First-principles data

| crystal | space group | case | method | remark | result |
|---|---|---|---|---|---|
| m-ZrO₂ | - | Cl–F complex (Cl_{O}–F_{O}), charge +1, spin 1/2, on the O site with 3 Zr at a mean 2.09 Å and the O site with 3 Zr at a mean 2.09 Å, about C1 symmetry, nucleus: O with 4 Zr at 2.11 to 2.29 Å, 2.11 Å from the atom with the most spin | r2SCAN on HSE06 geometries | in a test radical the isotropic part was over 25% off the all-electron value | isotropic ¹⁷O hyperfine coupling a -3.28 MHz; axial ¹⁷O hyperfine coupling b (A∥ = a + 2b) -7.29 MHz |
| alpha-Al2O3 | R-3c | Cr on Al's site, charge +1, spin 1, about C1 symmetry, nucleus: O with 1 Cr at 1.84 Å and 3 Al at 1.89 to 2.04 Å, 1.84 Å from the atom with the most spin | DD-PBE0 on HSE06 geometries | - | isotropic ¹⁷O hyperfine coupling a 3.30 MHz; axial ¹⁷O hyperfine coupling b (A∥ = a + 2b) -3.31 MHz; quadrupole coupling eQVzz/h of ¹⁷O -2.89 MHz; net spin on the atom (in its Voronoi cell) 0.003 electrons |
| hafnon (HfSiO₄) | - | Al–Si complex (Al_{Si}–Si_{Hf}), charge 0, spin 1/2, about C1 symmetry, nucleus: O with 1 Si at 1.64 Å and 1 Hf at 2.12 Å, 2.18 Å from the atom with the most spin | DD-PBE0 on HSE06 geometries | a lower, rearranged state exists | isotropic ¹⁷O hyperfine coupling a -90.5 MHz; axial ¹⁷O hyperfine coupling b (A∥ = a + 2b) -71.8 MHz; quadrupole coupling eQVzz/h of ¹⁷O 6.90 MHz; net spin on the atom (in its Voronoi cell) 0.435 electrons |
| HfO2 | Pca21 | Al on Hf's site next to interstitial H, charge -1, spin 1/2, about C1 symmetry, nucleus: O with 4 Hf at 2.10 to 2.27 Å, 2.27 Å from the atom with the most spin | PBEsol on HSE06 geometries | this charge is never the stable one; the electron may be partly the host's own | isotropic ¹⁷O hyperfine coupling a -8.42 MHz; axial ¹⁷O hyperfine coupling b (A∥ = a + 2b) -6.12 MHz; net spin on the atom (in its Voronoi cell) 0.085 electrons |
| tetragonal SrTiO₃ | No. 140 | Ti-site Ir, charge 0, spin 1/2, about C1 symmetry, nucleus: O with 2 Ti at 1.89 to 2.03 Å and 2 Sr at 2.67 to 2.69 Å, 4.26 Å from the atom with the most spin | HSE06 hybrid DFT | some of the distortion may be the host's own | isotropic ¹⁷O hyperfine coupling a -1.14 MHz; axial ¹⁷O hyperfine coupling b (A∥ = a + 2b) -1.24 MHz; quadrupole coupling eQVzz/h of ¹⁷O -1.07 MHz; field-gradient asymmetry η 0.06; net spin on the atom (in its Voronoi cell) 0.007 electrons; net p spin on the atom (in its PAW sphere) 0.006 electrons |
| hexagonal La₂O₃ | - | Si–vacancy complex (Si_{La}–V_{O}), charge 0, spin 1/2, on the O site with 4 La at a mean 2.39 Å, about Cs symmetry, nucleus: O with 4 La at 2.33 to 2.43 Å, 2.43 Å from the atom with the most spin, mean of 2 alike | PBEsol on HSE06 geometries | this charge is never the stable one | isotropic ¹⁷O hyperfine coupling a -0.47 MHz; axial ¹⁷O hyperfine coupling b (A∥ = a + 2b) -2.89 MHz; quadrupole coupling eQVzz/h of ¹⁷O 0.86 MHz; net spin on the atom (in its Voronoi cell) 0.068 electrons |
| quartz-type GeO₂ | - | Ge-site Mg, charge -1, spin 1/2, about C2 symmetry, nucleus: O with 1 Ge at 1.74 Å and 1 Mg at 1.96 Å, with the most spin, mean of 2 alike | DD-PBE0 on HSE06 geometries | - | isotropic ¹⁷O hyperfine coupling a -46.1 MHz; axial ¹⁷O hyperfine coupling b (A∥ = a + 2b) -77.6 MHz; quadrupole coupling eQVzz/h of ¹⁷O 8.34 MHz; net spin on the atom (in its Voronoi cell) 0.495 electrons |
| cubic In₂O₃ | - | In-site Cr, charge +2, spin 1/2, on the In site with 6 O at a mean 2.19 Å, about C2 symmetry, nucleus: O with 1 Cr at 1.82 Å and 3 In at 2.32 to 2.36 Å, 1.82 Å from the atom with the most spin, mean of 2 alike | PBEsol on HSE06 geometries | - | isotropic ¹⁷O hyperfine coupling a 0.00 MHz; axial ¹⁷O hyperfine coupling b (A∥ = a + 2b) -8.68 MHz; net spin on the atom (in its Voronoi cell) 0.034 electrons |
| α-quartz SiO2 | P3221 | S on O's site next to Zr on Si's site, charge +3, spin 1/2, about C1 symmetry, nucleus: O with 2 Si at 1.62 to 1.63 Å, 2.77 Å from the atom with the most spin | HSE06 hybrid DFT | - | isotropic ¹⁷O hyperfine coupling a -19.4 MHz; axial ¹⁷O hyperfine coupling b (A∥ = a + 2b) -6.05 MHz; quadrupole coupling eQVzz/h of ¹⁷O -5.29 MHz; field-gradient asymmetry η 0.29; net spin on the atom (in its Voronoi cell) 0.039 electrons; net s spin on the atom (in its PAW sphere) 0.002 electrons |
| rocksalt MgO | - | F–vacancy complex (F_{O}–V_{Mg}), charge +2, spin 3/2, about C2v symmetry, nucleus: O with 5 Mg at 2.06 to 2.08 Å, 3.01 Å from the atom with the most spin, mean of 2 alike | PBEsol on HSE06 geometries | HSE06, which gave the structure, may spread the hole too far | isotropic ¹⁷O hyperfine coupling a -4.18 MHz; axial ¹⁷O hyperfine coupling b (A∥ = a + 2b) -7.45 MHz; quadrupole coupling eQVzz/h of ¹⁷O -1.84 MHz; net spin on the atom (in its Voronoi cell) 0.223 electrons |
| ordered Hf₀.₅Zr₀.₅O₂ | No. 7 | C–F complex (C_{O}–F_{O}), polar orthorhombic phase, Hf and Zr in alternate (001) planes, charge 0, spin 1/2, on the O site with 1 Hf and 2 Zr at a mean 2.11 Å and the O site with 2 Hf and 2 Zr at a mean 2.19 Å, about C1 symmetry, nucleus: O with 2 Zr at 2.13 to 2.25 Å and 2 Hf at 2.15 to 2.25 Å, 2.55 Å from the atom with the most spin | DD-PBE0 on HSE06 geometries | this charge is never the stable one | isotropic ¹⁷O hyperfine coupling a -28.6 MHz; axial ¹⁷O hyperfine coupling b (A∥ = a + 2b) -9.23 MHz; quadrupole coupling eQVzz/h of ¹⁷O -1.18 MHz; net spin on the atom (in its Voronoi cell) 0.060 electrons |
| wurtzite ZnO | - | Zn-site Ir, charge 0, spin 3/2, about C3v symmetry, nucleus: O with 4 Zn at 1.97 to 1.98 Å, 3.31 Å from the atom with the most spin | DD-PBE0 on HSE06 geometries | - | isotropic ¹⁷O hyperfine coupling a -1.86 MHz; axial ¹⁷O hyperfine coupling b (A∥ = a + 2b) -0.45 MHz; quadrupole coupling eQVzz/h of ¹⁷O 0.18 MHz; net spin on the atom (in its Voronoi cell) 0.010 electrons |
| zircon-type ZrSiO₄ | - | N–vacancy complex (N_{O}–V_{O}), charge +2, spin 1/2, about Cs symmetry, nucleus: O with 1 Si at 1.63 Å and 2 Zr at 2.13 to 2.31 Å, 2.72 Å from the atom with the most spin, mean of 2 alike | PBEsol on HSE06 geometries | - | isotropic ¹⁷O hyperfine coupling a -10.9 MHz; axial ¹⁷O hyperfine coupling b (A∥ = a + 2b) -6.81 MHz; quadrupole coupling eQVzz/h of ¹⁷O -2.36 MHz; net spin on the atom (in its Voronoi cell) 0.042 electrons |
| C-type Y₂O₃ | - | Hf–vacancy complex (Hf_{Y}–V_{O}), charge 0, spin 1/2, on the Y site with 6 O at a mean 2.28 Å, about C1 symmetry, nucleus: O with 4 Y at 2.23 to 2.29 Å, 4.51 Å from the atom with the most spin | r2SCAN on HSE06 geometries | in a test radical the isotropic part was over 25% off the all-electron value | isotropic ¹⁷O hyperfine coupling a -9.35 MHz; axial ¹⁷O hyperfine coupling b (A∥ = a + 2b) -1.90 MHz |